DFT results

PBEsol predicts that LaRuP in P63/mmc has a formation energy of -1.0 eV atom⁻¹.

r²SCAN+D3(BJ) predicts that NbWS3Se in P3m1 has a D(E) averaged from about 0.2 eV below to about 0.2 eV above EF of 0.473 states/eV per atom, a Hill shear modulus of 34.49 GPa, a modulus of elasticity (Hill average) of 86.22 GPa, an elastic stiffness constant C11 of 206.8 GPa, an elastic stiffness constant C12 of 59.59 GPa and an elastic stiffness constant C13 of 9.22 GPa.

HSEsol predicts that Li3O in P-31m has a computed Eg of 0.0 eV.

AM05 predicts that LuZnGa3 in I4mm (lattice parameters set to LaZnGa3 values) has a D(E) averaged from about 0.2 eV below to about 0.2 eV above EF of 0.282 states/eV per atom.

PBEsol gives In5GaN6 in P3m1 a V/N of 15 Å^3/atom.

PET-OMAD-S (machine-learned potential) gives Sc3Te in Cmcm a formation energy of -0.7 eV atom⁻¹.

MACE-MPA-0 (machine-learned potential) predicts that ZrRh2Li in P4/mmm (+1.2% shear strain between [110] and [001]) (remark: without LO-TO splitting) has a highest phonon wavenumber at q = 0 (without LO–TO splitting) of 414 cm-1.

PBE0 gives Sc3AlN4 in Pm-3m (at 20 GPa) a computed minimum direct band gap of 1.956 eV.